| formula | symmetry | case | functional | remark | electromigration wind-force coefficient K, Z*_wind × ρ, with j parallel to the jump vector (negative = force in the direction of electron flow) [μΩ-cm] |
|---|---|---|---|---|---|
| Ru | P63/mmc | jump of one solute Cu atom into a neighboring Ru vacancy, 2.7 Å jump with fractional vector 1, 1, 0 | RPBE + a wind-force scattering model | the same calculation in r2SCAN missed its lab check; the calculated sign isn't robust; its sign is often wrong in transition metals | 3 |
| IrAl | Pm-3m | jump of one host Ir atom into a neighboring Ir vacancy, 2.99 Å jump with fractional vector 1, 0, 0 | r²SCAN + a wind-force scattering model | this method missed its lab check; the calculated sign isn't robust; its sign is often wrong in transition metals | 18 |
| intermetallic Re2Al | I4/mmm | single Re self-diffusion hop by the vacancy mechanism, jump distance 2.62 Å, fractional displacement (-0.5, 0.5, -0.16) | RPBE + a wind-force scattering model | the same calculation in r2SCAN missed its lab check; not relaxed in its magnetic state; its sign is often wrong in transition metals | -288 |
| intermetallic PdAl | P213 | single Pd self-diffusion hop by the vacancy mechanism, jump distance 3 Å, fractional displacement (0.2, -0.3, 0.5) | LAK + a wind-force scattering model | the same calculation in r2SCAN missed its lab check; its sign is often wrong in transition metals | -247 |
| intermetallic CuAl | C2/m | single Cu self-diffusion hop by the vacancy mechanism, Cu(2a) → Cu(4i) jump, d = 2.54 Å, fractional displacement (0.26, 0, 0.24), 4i site with nearest neighbor Al at 2.38 Å, β = 125° | PBEsol + a wind-force scattering model | the same calculation in r2SCAN missed its lab check | -91 |
| dipalladium silicide (Pd2Si) | P-62m | single Si self-diffusion hop by the vacancy mechanism, Si(1b) → Si(1b) jump between equivalent sites, d = 3.5 Å, fractional displacement (0, 0, 1) | LAK + a wind-force scattering model | the same calculation in r2SCAN missed its lab check; the crystal distorts easily, so it may depend on the cell; may depend on the cell's size; another atom leaves its site on the way; its sign is often wrong in transition metals | 55 |
| intermetallic Al3Y | P63/mmc | single Al self-diffusion hop by the vacancy mechanism, jump distance 2.78 Å, fractional displacement (0.14, -0.14, 0.5) | PBEsol + a wind-force scattering model | the same calculation in r2SCAN missed its lab check; its sign is often wrong in transition metals | -179 |
| Ta2Si | I4/mcm | jump of one host Ta atom into a neighboring Ta vacancy, 3.26 Å jump with fractional vector 0.5, 0.17, 0 | LAK + a wind-force scattering model | the same calculation in r2SCAN missed its lab check; its sign is often wrong in transition metals | -30 |
| rhodium silicide (Rh2Si) | Pnma | single Rh self-diffusion hop by the vacancy mechanism, Rh(4c) → Rh(4c), d = 2.8 Å, jump vector (-0.18, -0.5, -0.23) in units of a, b, c, nearest neighbor Si at 2.47 Å from the initial site and 2.39 Å from the final site | RPBE + a wind-force scattering model | the same calculation in r2SCAN missed its lab check; its sign is often wrong in transition metals | -63 |
| gold (Au) | Fm-3m | hop of a single Zr impurity into an adjacent Au vacancy, jump distance 2.92 Å, fractional displacement (0, 0.5, 0.5) | r²SCAN + a wind-force scattering model | this method missed its lab check; may depend on the cell's size | -344 |
| LaSi2 | I41/amd | jump of one host Si atom into a neighboring Si vacancy, 2.34 Å jump with fractional vector 0, 0, -0.17 | r²SCAN + a wind-force scattering model | this method missed its lab check; its sign is often wrong in transition metals | -292 |
| iridium (Ir) | Fm-3m | hop of a single Ta impurity into an adjacent Ir vacancy, jump distance 2.72 Å, fractional displacement (0, 0.5, 0.5) | LAK + a wind-force scattering model | the same calculation in r2SCAN missed its lab check; its sign is often wrong in transition metals | 119 |
| molybdenum (Mo) | Im-3m | hop of a single Al impurity into an adjacent Mo vacancy, jump distance 2.73 Å, fractional displacement (0.5, 0.5, 0.5) | r²SCAN + a wind-force scattering model | this method missed its lab check; its sign is often wrong in transition metals | 45 |
| W | Im-3m | jump of one solute Sn atom into a neighboring W vacancy, 2.74 Å jump with fractional vector 0.5, 0.5, 0.5 | r²SCAN + a wind-force scattering model | this method missed its lab check; its sign is often wrong in transition metals | 41 |
| tantalum metal (Ta) | Im-3m | hop of a single Ti impurity into an adjacent Ta vacancy, jump distance 2.86 Å, fractional displacement (0.5, 0.5, 0.5) | RPBE + a wind-force scattering model | the same calculation in r2SCAN missed its lab check; its sign is often wrong in transition metals | 56 |
| Ni2Si | Pnma | jump of one host Si atom into a neighboring Si vacancy, 3.2 Å jump with fractional vector 0.42, -0.5, -0.23 | RPBE + a wind-force scattering model | the same calculation in r2SCAN missed its lab check; its sign is often wrong in transition metals | 45 |